First-principles data

amorphous SiO2 film surface with an areal OH density of 4.1/nm², bis(cyclopentadienyl)dimethylhafnium adsorbed on a full inhibitor layer of (dimethylamino)trimethylsilane (bound by SiMe3(NMe2) + H* → SiC3H9* + C2H7N; 2.8 per nm²), 1.45 nm² periodic slab model
functional: HSE06-D3(BJ)//r²SCAN+rVV10
remark: not checked against measurements; one patch of a glass that a learned potential made; the slab has a lower form
molecular adsorption energy (negative if bound): -0.65 eV